First-principles data

| Compound | Symmetry | Case | Theory | Result |
|---|---|---|---|---|
| manganese aluminum silicide (Mn₃Al₂Si₃) | P1̄ | - | PBEsol | density of states N(E) averaged over approximately EF ± 0.4 eV 0.608 states/eV per atom; spin polarisation near the Fermi level -41.63 %; maximum local spin moment 0.973 Bohr magnetons |
| HfSnS2 | R-3m | neutral S vacancy, 36-atom cell | SG4 | density of states N(E) averaged over approximately EF ± 0.4 eV 0.468 states/eV per atom |
| CrFe2Ni9 | P4/mmm | Mn substituting for Fe, 1 in 8 | r²SCAN | density of states N(E) averaged over approximately EF ± 0.4 eV 0.719 states/eV per atom; spin polarisation near the Fermi level -5.00 %; net spin magnetisation per cell 59.52 Bohr magnetons; maximum local spin moment 3.665 Bohr magnetons |
| Ti-W-Ru-Co compound TiWRu₃Co₃ | P4mm | zirconium on the titanium site, substituted fraction x = 1/4 | HSE06 | density of states N(E) averaged over approximately EF ± 0.4 eV 0.635 states/eV per atom |
| Sn₃Si₄C₃ | P1 | neutral carbon vacancy (site 3 of 3), 30-atom supercell | HSE06 | density of states N(E) averaged over approximately EF ± 0.4 eV 0.210 states/eV per atom |
| vanadium iridium germanide (V₆IrGe) | Pm3̄ | neutral vanadium-on-germanium antisite defect, 32-atom supercell | HSE06 | density of states N(E) averaged over approximately EF ± 0.4 eV 0.636 states/eV per atom |
| Ni-Zn-Ga compound Ni₆ZnGa₈ | R3̄ | neutral gallium vacancy (6-fold site), 30-atom supercell | r²SCAN | density of states N(E) averaged over approximately EF ± 0.4 eV 0.402 states/eV per atom |
| NbRhNi2 | Pmmn | - | r²SCAN | density of states N(E) averaged over approximately EF ± 0.4 eV 0.624 states/eV per atom |